{"formula": "Ti₂Mn₂Pd₂AlGe", "sg": "P4̄m2", "xc": "PET-OMat-S (machine-learned potential)", "heat of formation [eV atom⁻¹]": -0.44}